First-principles data

Calculations on Ag2Mn4GeTe3 (P-4m2) with r2SCAN+rVV10 yield a bulk modulus of 43 GPa.
With r2SCAN, we obtain for orthorhombic B₄Zr₅ (#71) a ρ_calc of 6.28 g/cm3, a formation energy ΔE_cp relative to the most competing phases of 72 meV atom⁻¹, a cohesion energy of 6.55 eV/atom and a N(E_F) of 0.58 per eV per atom.
With r2SCAN, we obtain for rock-salt calcium monoselenide (#225) an E_f of -2.3 eV/atom. Experimentally, it has a formation enthalpy of -1.908 eV/atom (B1, 298.15 K).
With r2SCAN, we obtain for hexagonal B₂Ir₃Pa (#191) a maximum magnetic moment on an individual atom of 0.77 μ_B, a saturation magnetisation μ_0M_s of 0.00 T, a magnitude of the spin polarization at the Fermi level of 0.00 % and an energetic preference for ferromagnetism over the lowest-lying alternative ordering of -5 meV per magnetic atom.
With a learned potential, on a structure that the potential relaxed and DFT didn't, we obtain for CaFeAl2 (Cmcm) a mean atomic volume of the structure optimised with a machine-learned potential and not with DFT of 19.32 Å³/atom, an E_f (MLIP energy and geometry, not DFT-relaxed) of -0.115 eV/atom and a machine-learned force field energy above the hull of competing phases (MLFF-optimised geometry, not optimised by DFT) of 147 meV atom⁻¹.
With r2SCAN, we obtain for hexagonal Cr₃CsSe₄ (#191) (remark: the magnetic order is undecided) a net magnetic moment μ of 0.0 μ_B/atom.
Calculations on Th3SbAs3 (R3c) with r2SCAN+rVV10 yield an E_f of -1.4 eV/atom.
Calculations on Nb6Mn6GeSi5 (P-62m) (double counting: fixed, bands: r2scan, kelvin: 600) with r2SCAN+DMFT at 600 K with a fixed double counting yield a magnetic-ion contribution to the states at the poorer edge of the DMFT gap (0 if there is no gap or a wide band sets it) of 0.00 %.